{"compound": "alpha-GaN", "system": "Ca-on-Ga substitution next to a missing N atom, charge +1, spin 1/2, about Cs symmetry, nucleus: Ga with 4 N at 1.92 to 1.98 Å, 3.02 Å from the atom with the most spin, mean of 2 alike", "method": "r²SCAN on HSE06 geometries", "remark": "rough, as it's sensitive to the k-mesh; the isotropic part lacks core polarization; in a test radical the isotropic part was over 25% off the all-electron value", "gallium-69 contact hyperfine constant [MHz]": 26.8, "⁶⁹Ga anisotropic hyperfine parameter b (A∥ = a + 2b) [MHz]": 2.09}